Calculated properties

According to DFT-HSE06, an O vacancy near the interface of amorphous Al2O3 on amorphous SiO2 (2.6 Å into the amorphous Al2O3 from interface 1, at a site bonded to 3 Al) (remark: one site in one model; this method missed its lab check) has an isotropic Al-27 hyperfine coupling of the atom with the most spin (charge state +1) of 1339.1 MHz.